Computed values

At the r2SCAN meta-GGA level, CaPd2Al2 (space group I4/mmm) shows an average partial charge on calcium by Bader partitioning of 1.43 e, an average partial charge on palladium by Bader partitioning of -2.09 e and an average partial charge on aluminum by Bader partitioning of 1.37 e.
At the r2SCAN meta-GGA level, Ag2CdSiSe2S2 (space group Fmm2) shows an average partial charge on silver by Bader partitioning of 0.39 e, an average partial charge on cadmium by Bader partitioning of 0.91 e, an average partial charge on silicon by Bader partitioning of 2.44 e, an average partial charge on selenium by Bader partitioning of -0.95 e and an average partial charge on sulfur by Bader partitioning of -1.12 e.
At the r2SCAN meta-GGA level, orthorhombic Mg2Pd3Au (space group Cmmm, #65) shows an average partial charge on magnesium by Bader partitioning of 1.60 e, an average partial charge on palladium by Bader partitioning of -0.85 e and an average partial charge on gold by Bader partitioning of -0.66 e.
At the r2SCAN meta-GGA level, Remeika phase Nd3Co4Sn13 (space group Pm-3n, #223) shows an average partial charge on neodymium by Bader partitioning of 1.45 e, an average partial charge on cobalt by Bader partitioning of -0.55 e and an average partial charge on tin by Bader partitioning of -0.16 e.